## MgHg2Zn3Te6 (P3m1), -2.4% biaxial strain in the (10-10) plane
r2SCAN results
volume: 30.9 Å^3/atom

## Al4InP2As3 (I-4m2)
r2SCAN results
hole effective mass (harmonic mean over directions): 0.300 m_0
Voigt–Reuss–Hill shear modulus: 42.99 GPa
Young's modulus (Voigt–Reuss–Hill average): 108.8 GPa
elastic constant C11: 144.3 GPa
elastic constant C12: 31.01 GPa

## IrCr8 (I4/mmm)
PET-OMat-S (machine-learned potential) results
B0: 220 GPa

## InAg6Ge (Fmmm)
SevenNet-0 (machine-learned potential) results
lowest Γ-point phonon frequency excluding acoustic modes (imaginary reported as negative): 44.44 cm-1

## Li5HF4 (C2/m)
r2SCAN results
heat of formation: -2.67 eV/atom

## Co7Ru5 (P3m1)
PET-OMat-S (machine-learned potential) results
B0: 217 GPa

## MoTi4Si3 (Cmmm), at 8 GPa
r2SCAN results
maximum first-shell bond length around silicon: 2.975 Å
change in cell volume: -4.415 %

## Pd4Au (I4/mmm)
PBEsol results
lowest Γ-point phonon frequency excluding acoustic modes (imaginary reported as negative): 72.44 cm-1